- Ag₂FeCuP₂O₈ (No. 81): PBEsol elastic stiffness constant C44 22.88 GPa, maximum site-projected spin moment 3.537 μB, polycrystalline Poisson's ratio ν (Hill average) 0.419
- ordered GaTe₀.₅Se₀.₅ (No. 164): PET-OMAD-S+D3(BJ) (machine-learned potential) elastic stiffness constant C44 14.41 GPa, polycrystalline Poisson's ratio ν (Hill average) 0.249
- CaCu4In2Sn (R-3m): PET-OMat-S (machine-learned potential) elastic stiffness constant C44 3.80 GPa, polycrystalline Poisson's ratio ν (Hill average) 0.408
- CaGdSeS (No. 99): SevenNet-0 (machine-learned potential) (remark: not the ground state) elastic stiffness constant C44 18.18 GPa, polycrystalline Poisson's ratio ν (Hill average) 0.299, polycrystalline P-wave velocity 4.317 km/s, isotropic aggregate VS 2.310 km/s, ΘD (elastic) 266.3 K
- Co2PtAl3 (P3m1): SevenNet-0 (machine-learned potential) elastic stiffness constant C44 35.21 GPa, polycrystalline Poisson's ratio ν (Hill average) 0.361, polycrystalline P-wave velocity 5.104 km/s, isotropic aggregate VS 2.378 km/s, ΘD (elastic) 327.0 K
- MgHfPd₂ (No. 225): r2SCAN elastic stiffness constant C44 56.33 GPa, polycrystalline Poisson's ratio ν (Hill average) 0.358, polycrystalline P-wave velocity 4.410 km/s, isotropic aggregate VS 2.073 km/s, ΘD (elastic) 270.2 K
- CdRhCl₆ (No. 148): SevenNet-0 (machine-learned potential) elastic stiffness constant C44 7.31 GPa, polycrystalline Poisson's ratio ν (Hill average) 0.335, polycrystalline P-wave velocity 3.039 km/s, isotropic aggregate VS 1.514 km/s, ΘD (elastic) 175.0 K
- PbTaNO₂ (No. 123): SevenNet-l3i5 (machine-learned potential) elastic stiffness constant C44 88.96 GPa, polycrystalline Poisson's ratio ν (Hill average) 0.281, polycrystalline P-wave velocity 5.607 km/s, isotropic aggregate VS 3.097 km/s, ΘD (elastic) 430.6 K
- Fe₆CoSi₇ (No. 123): PET-OMat-S (machine-learned potential) elastic stiffness constant C44 112.1 GPa, polycrystalline Poisson's ratio ν (Hill average) 0.295, polycrystalline P-wave velocity 7.506 km/s, isotropic aggregate VS 4.046 km/s, ΘD (elastic) 613.8 K
- CsMgP (No. 129): MACE-MPA-0 (machine-learned potential) elastic stiffness constant C44 12.21 GPa, polycrystalline Poisson's ratio ν (Hill average) 0.245, polycrystalline P-wave velocity 3.580 km/s, isotropic aggregate VS 2.081 km/s, ΘD (elastic) 221.2 K
- Pt₂CoNi₉ (No. 123): MACE-MPA-0 (machine-learned potential) elastic stiffness constant C44 128.7 GPa, polycrystalline Poisson's ratio ν (Hill average) 0.306, polycrystalline P-wave velocity 5.516 km/s, isotropic aggregate VS 2.916 km/s, ΘD (elastic) 426.0 K
- LiIrNiGa (F-43m), on the lattice of MgIrNiGa: PBEsol elastic stiffness constant C44 76.36 GPa, maximum site-projected spin moment 0.000 μB, polycrystalline Poisson's ratio ν (Hill average) 0.283, polycrystalline P-wave velocity 4.145 km/s, isotropic aggregate VS 2.279 km/s, ΘD (elastic) 318.3 K
- Sc₆Sn₂O (No. 164): SevenNet-0 (machine-learned potential) elastic stiffness constant C44 9.95 GPa, polycrystalline Poisson's ratio ν (Hill average) 0.436, polycrystalline P-wave velocity 4.662 km/s, isotropic aggregate VS 1.569 km/s, ΘD (elastic) 196.0 K
- CuGeO₃ (copper metagermanate) (No. 161): SevenNet-l3i5 (machine-learned potential) elastic stiffness constant C44 18.22 GPa, polycrystalline Poisson's ratio ν (Hill average) 0.406, polycrystalline P-wave velocity 6.274 km/s, isotropic aggregate VS 2.498 km/s, ΘD (elastic) 392.8 K
- Sc₂Te₃ (scandium sesquitelluride) (No. 167): MACE-MPA-0 (machine-learned potential) elastic stiffness constant C44 26.09 GPa, polycrystalline Poisson's ratio ν (Hill average) 0.298, polycrystalline P-wave velocity 3.774 km/s, isotropic aggregate VS 2.025 km/s, ΘD (elastic) 215.4 K
- HgCd3S3Te (P3m1): PBEsol elastic stiffness constant C44 12.26 GPa, polycrystalline Poisson's ratio ν (Hill average) 0.373, polycrystalline P-wave velocity 3.554 km/s, isotropic aggregate VS 1.598 km/s, ΘD (elastic) 178.4 K
- Pd₄Ag₂AlZn (No. 123): PET-MAD-S 1.6 (machine-learned potential) elastic stiffness constant C44 69.49 GPa, polycrystalline Poisson's ratio ν (Hill average) 0.328, polycrystalline P-wave velocity 4.293 km/s, isotropic aggregate VS 2.170 km/s, ΘD (elastic) 293.1 K
- Ni₃Ag₃Sn₂ (No. 99): PET-OMat-S (machine-learned potential) (remark: doubtful: it relaxed to a cell whose proportions differ from the given one's by over 8%) elastic stiffness constant C44 28.28 GPa, polycrystalline Poisson's ratio ν (Hill average) 0.393, polycrystalline P-wave velocity 3.666 km/s, isotropic aggregate VS 1.542 km/s, ΘD (elastic) 205.8 K
- Mn₂FeCoNi₂ (No. 156): PET-OMat-S (machine-learned potential) elastic stiffness constant C44 48.38 GPa, polycrystalline Poisson's ratio ν (Hill average) 0.330, polycrystalline P-wave velocity 5.090 km/s, isotropic aggregate VS 2.562 km/s, ΘD (elastic) 376.5 K
- Sc₃Sn (No. 221): LDA elastic stiffness constant C44 48.91 GPa, polycrystalline Poisson's ratio ν (Hill average) 0.285, polycrystalline P-wave velocity 5.029 km/s, isotropic aggregate VS 2.758 km/s, ΘD (elastic) 331.4 K
- hexagonal-diamond germanium (No. 194): GFN1-xTB (tight binding) elastic stiffness constant C44 27.35 GPa, polycrystalline Poisson's ratio ν (Hill average) 0.304, estimated Vickers hardness (empirical correlation) 4.763 GPa, polycrystalline P-wave velocity 4.755 km/s, isotropic aggregate VS 2.523 km/s, ΘD (elastic) 289.7 K [experimental value: Ge (Fd-3m): Poisson's ratio 0.28, microindentation hardness 7.644 GPa, transverse speed of sound 3.26 km/s; Ge (cubic, Fd-3m): longitudinal speed of sound 5.295 km/s (0 K); Ge (diamond, Fd-3m): Debye temperature 370 K (0 K)]
- NaLiRaSnS₄ (No. 82): PET-MAD-S 1.6 (machine-learned potential) elastic stiffness constant C44 18.60 GPa, polycrystalline Poisson's ratio ν (Hill average) 0.291, polycrystalline P-wave velocity 3.783 km/s, isotropic aggregate VS 2.055 km/s, ΘD (elastic) 229.2 K
- Co₂Pt₂Cu₃ (No. 107): EAM (force field) elastic stiffness constant C44 83.56 GPa, polycrystalline Poisson's ratio ν (Hill average) 0.351, polycrystalline P-wave velocity 4.088 km/s, isotropic aggregate VS 1.958 km/s, ΘD (elastic) 283.9 K
- Ti₅Cu₃Pt₂ (No. 156): PET-OMat-S (machine-learned potential) elastic stiffness constant C44 37.95 GPa, polycrystalline Poisson's ratio ν (Hill average) 0.391, polycrystalline P-wave velocity 4.345 km/s, isotropic aggregate VS 1.835 km/s, ΘD (elastic) 249.2 K